an uncharged 180° domain wall in a CuInP2S6-type monolayer of CuInP2Se6 (started between two rows of mobile ions, two walls per 4 cells) was studied in DFT-LDA (remark: not checked against measurements; the wall may be at a saddle, and functionals differ widely), where its wall line energy γDW (negative values indicate a preference for stripes) equals -12.46 meV/Å, its wall width (from the steepest gradient between rows) equals 6.9 Å and its maximum polar displacement within a domain as a fraction of the single-domain value equals 1.05.

an uncharged 180° domain wall in an NbOI2-type monolayer of NbOCl2 (at +2% strain along the metal-oxygen chain axis with the other axis held, started between two pairs of chains, two walls per 4 cells) was studied in r²SCAN+rVV10 (remark: not checked against measurements; the wall may be at a saddle, and functionals differ widely), where its wall line energy γDW (negative values indicate a preference for stripes) equals 0.10 meV/Å, its wall width (from the steepest gradient between rows) equals 3.8 Å and its maximum polar displacement within a domain as a fraction of the single-domain value equals 1.

an uncharged 180° domain wall in an NbOI2-type monolayer of NbOI2 (at +4% strain along the metal-oxygen chain axis with the other axis held, started within a pair of chains, two walls per 2 cells) was studied in DFT-LDA (remark: not checked against measurements; the wall may be at a saddle, and functionals differ widely), where its wall line energy γDW (negative values indicate a preference for stripes) equals 1.28 meV/Å and its maximum polar displacement within a domain as a fraction of the single-domain value equals 0.99.

Within r²SCAN+rVV10, an uncharged 180° domain wall in an SnS-type monolayer of GeSe (started on a row with an upper metal, two walls per 10 cells) (remark: not checked against measurements; the wall may be at a saddle, and functionals differ widely) is found to have a wall line energy γDW (negative values indicate a preference for stripes) of 177.60 meV/Å, a wall width (from the steepest gradient between rows) of 4.4 Å and a maximum polar displacement within a domain as a fraction of the single-domain value of 1.06.

an uncharged 180° domain wall in an SnS-type monolayer of GeS (started on a row with an upper metal, two walls per 10 cells) was studied in DFT-LDA (remark: not checked against measurements; the wall may be at a saddle, and functionals differ widely), where its wall line energy γDW (negative values indicate a preference for stripes) equals 57.02 meV/Å, its wall width (from the steepest gradient between rows) equals 7.2 Å and its maximum polar displacement within a domain as a fraction of the single-domain value equals 0.98.

Within r²SCAN+rVV10, an uncharged 180° domain wall in a CuInP2S6-type monolayer of CuInP2S6 (started between two rows of mobile ions, two walls per 4 cells) (remark: not checked against measurements; the wall may be at a saddle, and functionals differ widely) is found to have a wall line energy γDW (negative values indicate a preference for stripes) of -7.76 meV/Å, a wall width (from the steepest gradient between rows) of 5.3 Å and a maximum polar displacement within a domain as a fraction of the single-domain value of 1.01.

Within r²SCAN+rVV10, an uncharged 180° domain wall in an SnS-type monolayer of SnS (at +2% strain along the armchair axis with the other axis held, started between two rows, two walls per 6 cells) (remark: not checked against measurements; the wall may be at a saddle, and functionals differ widely) is found to have a wall line energy γDW (negative values indicate a preference for stripes) of 68.99 meV/Å and a maximum polar displacement within a domain as a fraction of the single-domain value of 1.01.

Within r²SCAN+rVV10, an uncharged 180° domain wall in an SnS-type monolayer of SnSe (at +4% strain along the armchair axis with the other axis held, started between two rows, two walls per 10 cells) (remark: not checked against measurements; the wall may be at a saddle, and functionals differ widely) is found to have a wall line energy γDW (negative values indicate a preference for stripes) of 73.98 meV/Å, a wall width (from the steepest gradient between rows) of 4.1 Å and a maximum polar displacement within a domain as a fraction of the single-domain value of 1.01.